Computed values

At the DD-r2SCAN level, an interstitial As atom in diamond cubic silicon [Fd-3m] (net spin 1 μB at charge 0 and 0 μB at charge -1) (remark: such values missed their lab check) shows a Franck–Condon relaxation energy in charge state 0 after a vertical transition from charge state -1 of 0.12 eV and a Franck–Condon relaxation energy in charge state -1 after a vertical transition from charge state 0 of 0.12 eV.
According to HSE06, Nb on the Ti site in rutile titanium dioxide (remark: this method missed its lab check on levels) has a ZPL energy for hole capture by the 0 charge state of 3.15 eV, a relaxation energy for hole capture in charge state 0 of 1.01 eV, an average phonon energy ⟨ħω⟩ for hole trapping at a defect of charge 0 of 80 meV, a lower limit on the Huang–Rhys factor for hole capture by a center of charge 0 of 12.7, a classical hole capture barrier (q = 0) of 1.13 eV and an emission maximum assuming radiative hole capture by a center of charge 0 of 2.14 eV.